DFT results

1. bare W(110) versus amorphous Si₃N₄ with surface densities of 4.3 nm⁻² NH₂ and 4.3 nm⁻² NH, initial uptake of MoOF4 after the inhibitor acetic acid (100 Pa; a layer with a one-molecule gap in each cell wherever it stays), precursor pressure at the surface 10 Pa: transition-state theory on r²SCAN+rVV10 (no better than guessing on published processes) (remark: this method missed its lab check on sticking probabilities; first steps on ideal surfaces, not a film's selectivity; one patch of a glass that a learned potential made; the slab has a lower form; this approach missed its lab check on selectivity; uptake on Si3N4 may be too low; uptake on W(110) is rough) log10 of the W(110)/Si₃N₄ uptake rate ratio at 250 °C 2.5, log10 of the W(110)/Si₃N₄ uptake rate ratio at 400 °C 2.7